r²SCAN predicts that monoclinic HfSnO4 in P2/m has a theoretical band gap of 2.30 eV. r²SCAN predicts that triclinic MgSb2O5 in P-1 has a theoretical band gap of 2.93 eV. HSE06 predicts that monoclinic Ag2CdSnSe2S2 in C2 has a theoretical band gap of 1.20 eV. HSE06 predicts that CsK2BiO3 in P213 has a theoretical band gap of 4.56 eV. r2SCAN+rVV10 predicts that tetragonal La4Se in P4/nmm has a theoretical band gap of 0.00 eV. r²SCAN predicts that ZnHfZrN3 in R3m has a theoretical band gap of 0.00 eV. HSE06 predicts that tetragonal SrLaAlGeO6 in P4/nmm has a theoretical band gap of 5.16 eV. DD-r2SCANH with spin-orbit coupling predicts that Cs2Rb2PdTe2Cl2 in Cmcm has a theoretical band gap of 1.52 eV.